Calculated properties

At the DFT (r2SCAN) level, PtSrSi₃ [No. 107] shows a plasma frequency of 4.75 eV, a rms Fermi velocity of 7.33 ×10⁵ m/s, a resistivity times mean free path of 16.9 ×10⁻¹⁶ Ω m², a lowest plasma frequency of 4.13 eV, a highest plasma frequency of 5.03 eV and a resistivity times mean free path along best axis of 15.6 ×10⁻¹⁶ Ω m². At the r2SCAN+U level, Cs₂Cu₂P₆O₁₈·8H₂O [No. 2] shows an electrons per atom (filled shells, P 3p) of 1.2, a band centre from the valence band top (filled shells, P 3p) of -5.76 eV, an electrons per atom (filled shells, O 2p) of 5.0 and a band centre from the valence band top (filled shells, O 2p) of -3.28 eV. At the DFT (r2SCAN) level, Pd6GaBi [P4/mmm] shows an interband ε2 (3 eV) of 14 and an interband ε2 (5 eV) of 6.0. According to r2SCAN+rVV10, ZnYRbSe₃ [No. 63] has a mean Bader charge (Rb) of 0.82 e, a mean Bader charge (Y) of 1.97 e, a mean Bader charge (Zn) of 0.72 e and a mean Bader charge (Se) of -1.17 e. According to DFT (r2SCAN), GeV₄Se₈ [No. 44] has a nearest neighbours (V–Se) of 2.40 Å and a nearest neighbours (Ge–Se) of 2.45 Å. At the DFT (r2SCAN) level, InSc₃S₆ [No. 146] shows a bulk modulus of 86 GPa. According to hybrid DFT (HSE06), SnAuYS₃ [No. 62] has a calculated least direct gap of 1.66 eV, a calculated band gap with spin-orbit coupling of 0.83 eV and a calculated least direct gap with spin-orbit coupling of 1.62 eV. According to r2SCAN+rVV10, C₁₀H₁₄N₈O₄S₂ [No. 14] has an energy above hull of 243 meV/atom, a cohesive energy of 4.57 eV/atom and a density of 1.70 g/cm³.